formula	space group	method	result
RbAu2As	Cmcm	r2SCAN+rVV10 shifted to the HSE06 gap	static refractive index n(0) 2.84; ε_∞ 8.07; index of refraction at 589 nm 3.53; long-wavelength birefringence 0.771; Δn at 589 nm 1.839; direct-transition absorption onset at α = 1 × 10⁴ cm⁻¹ 1.69 eV
Rb2HgCdCl6	I4/m	r2SCAN+rVV10 shifted to the HSE06 gap	static refractive index n(0) 1.85; ε_∞ 3.41; index of refraction at 589 nm 1.91; long-wavelength birefringence 0.016; Δn at 589 nm 0.019; direct-transition absorption onset at α = 1 × 10⁴ cm⁻¹ 3.32 eV
C6H8Cl2N4S2	P21/c	r2SCAN+rVV10 shifted to the HSE06 gap	static refractive index n(0) 1.91; ε_∞ 3.64; index of refraction at 589 nm 1.98; long-wavelength birefringence 0.383; Δn at 589 nm 0.458; Abbe number 15
HfLiRbF6	P-31c	r2SCAN shifted to the HSE06 gap	static refractive index n(0) 1.41; ε_∞ 1.99; index of refraction at 589 nm 1.42; long-wavelength birefringence 0.004; Δn at 589 nm 0.004; Abbe number 93
LaSr2RbBr8	P2/m	r2SCAN+rVV10 shifted to the HSE06 gap	static refractive index n(0) 1.70; ε_∞ 2.88; index of refraction at 589 nm 1.73; long-wavelength birefringence 0.029; Δn at 589 nm 0.031; Abbe number 37
Ca2Al2O5	Ima2	r2SCAN shifted to the HSE06 gap	static refractive index n(0) 1.75; ε_∞ 3.07; index of refraction at 589 nm 1.77; long-wavelength birefringence 0.019; Δn at 589 nm 0.019; Abbe number 57
Na2PtC2	P-3m1	r2SCAN shifted to the HSE06 gap	static refractive index n(0) 2.93; ε_∞ 8.58; index of refraction at 589 nm 2.55; long-wavelength birefringence 1.917; Δn at 589 nm 0.648; direct-transition absorption onset at α = 1 × 10⁴ cm⁻¹ 1.22 eV
W2FeLi2O8	P-1	r2SCAN+U shifted to the HSE06 gap	static refractive index n(0) 2.18; ε_∞ 4.74; index of refraction at 589 nm 2.26; long-wavelength birefringence 0.101; Δn at 589 nm 0.114; direct-transition absorption onset at α = 1 × 10⁴ cm⁻¹ 2.85 eV
ZnPbK2Cl6	R-3	r2SCAN shifted to the HSE06 gap+SOC	static refractive index n(0) 1.86; ε_∞ 3.45; index of refraction at 589 nm 1.92; long-wavelength birefringence 0.044; Δn at 589 nm 0.049; Abbe number 20
BaCs2P2O6	R-3m	r2SCAN shifted to the HSE06 gap	static refractive index n(0) 1.69; ε_∞ 2.85; index of refraction at 589 nm 1.71; long-wavelength birefringence 0.011; Δn at 589 nm 0.010; Abbe number 54
K2H7P3O9	P-1	r2SCAN shifted to the HSE06 gap	static refractive index n(0) 1.51; ε_∞ 2.27; index of refraction at 589 nm 1.52; long-wavelength birefringence 0.040; Δn at 589 nm 0.041; Abbe number 73
BeRb4As2	R-3m	r2SCAN+rVV10 shifted to the HSE06 gap	static refractive index n(0) 2.18; ε_∞ 4.74; index of refraction at 589 nm 2.52; long-wavelength birefringence 0.269; Δn at 589 nm 0.459; direct-transition absorption onset at α = 1 × 10⁴ cm⁻¹ 2.33 eV
Cr2ScRbO8	Pnma	r2SCAN shifted to the HSE06 gap	static refractive index n(0) 2.01; ε_∞ 4.04; index of refraction at 589 nm 2.09; long-wavelength birefringence 0.014; Δn at 589 nm 0.020; Abbe number 17
C15H16Cl4S2Sn	C2/c	r2SCAN+rVV10 shifted to the HSE06 gap	static refractive index n(0) 1.88; ε_∞ 3.54; index of refraction at 589 nm 2.00; long-wavelength birefringence 0.280; Δn at 589 nm 0.435; direct-transition absorption onset at α = 1 × 10⁴ cm⁻¹ 2.64 eV
FeTlF6	P-31c	r2SCAN+U shifted to the HSE06 gap	static refractive index n(0) 1.62; ε_∞ 2.64; index of refraction at 589 nm 1.65; long-wavelength birefringence 0.022; Δn at 589 nm 0.025; Abbe number 32
rhombohedral Li3In2P3O12	-	r2SCAN shifted to the HSE06 gap	static refractive index n(0) 1.61; ε_∞ 2.58; index of refraction at 589 nm 1.62; long-wavelength birefringence 0.008; Δn at 589 nm 0.009; Abbe number 68
FeMnCl4	C2/m	r2SCAN+U+rVV10 shifted to the HSE06 gap	static refractive index n(0) 1.86; ε_∞ 3.44; index of refraction at 589 nm 1.89; long-wavelength birefringence 0.064; Δn at 589 nm 0.071; Abbe number 35
Mg3PbCl8	R-3m	r2SCAN+rVV10 shifted to the HSE06 gap	static refractive index n(0) 1.81; ε_∞ 3.28; index of refraction at 589 nm 1.85; long-wavelength birefringence 0.066; Δn at 589 nm 0.072; Abbe number 34
RhBi2AgO6	R3	r2SCAN shifted to the HSE06 gap	static refractive index n(0) 3.63; ε_∞ 13.2; index of refraction at 589 nm 2.08; long-wavelength birefringence 0.657; Δn at 589 nm 0.445; direct-transition absorption onset at α = 1 × 10⁴ cm⁻¹ 0.94 eV
LaSr2F7	R3m	r2SCAN shifted to the HSE06 gap	static refractive index n(0) 1.51; ε_∞ 2.28; index of refraction at 589 nm 1.52; long-wavelength birefringence 0.015; Δn at 589 nm 0.016; Abbe number 100
Bi3Al2Cs3	P21/m	r2SCAN shifted to the HSE06 gap+SOC	static refractive index n(0) 3.19; ε_∞ 10.2; index of refraction at 589 nm 3.60; long-wavelength birefringence 0.401; Δn at 589 nm 0.355; direct-transition absorption onset at α = 1 × 10⁴ cm⁻¹ 0.96 eV
SrNa4Si2Te6	C2	r2SCAN+rVV10 shifted to the HSE06 gap	static refractive index n(0) 2.42; ε_∞ 5.87; index of refraction at 589 nm 2.62; long-wavelength birefringence 0.177; Δn at 589 nm 0.216; direct-transition absorption onset at α = 1 × 10⁴ cm⁻¹ 3.01 eV
ScBiGeO5	C2/c	r2SCAN shifted to the HSE06 gap	static refractive index n(0) 2.10; ε_∞ 4.43; index of refraction at 589 nm 2.17; long-wavelength birefringence 0.041; Δn at 589 nm 0.043; Abbe number 24
TcBr4	P2/c	r2SCAN+rVV10 shifted to the HSE06 gap	static refractive index n(0) 2.41; ε_∞ 5.79; index of refraction at 589 nm 2.75; long-wavelength birefringence 0.112; Δn at 589 nm 0.168; direct-transition absorption onset at α = 1 × 10⁴ cm⁻¹ 2.27 eV